{"formula": "HF2⁻ attack on a SnF3-OSn(OH)3 cluster representing SnO2 with Sn–O bond rupture in aqueous medium", "case": "pathway with the entering group first bound to the metal, at 1 M etchant with 3 more explicit waters", "xc": "ωB97M-V/SMD//B3LYP-D4", "remark": "this method missed its lab check; includes the metal's uptake of water; the metal may hold too few waters; forms with a further bridge, which can be much lower, were left out", "G_rel of the product complex (25 °C, reference: infinitely separated reactants) [kJ/mol]": -207.3}
{"formula": "hydrolytic splitting of the BF2-OSi(OH)3 cluster (borosilicate glass model) at its B-O linkage by H3O⁺ in acidic aqueous solution", "case": "associative pathway, 3 additional explicit waters, etchant concentration 1 mol/L", "xc": "ωB97M-V/C-PCM//B3LYP-D4", "remark": "this method missed its lab check", "G_rel of the product complex (25 °C, reference: infinitely separated reactants) [kJ/mol]": 17.8}
{"formula": "wet hydrolysis step breaking the Si–C bond of SiF3–CH2NH2, a low-k film cluster model with or without prior plasma exposure", "case": "associative reaction in pure water with 3 more waters included explicitly", "xc": "r²SCAN-D4/SMD//B3LYP-D4", "remark": "this method missed its lab check", "G_rel of the product complex (25 °C, reference: infinitely separated reactants) [kJ/mol]": -168.2}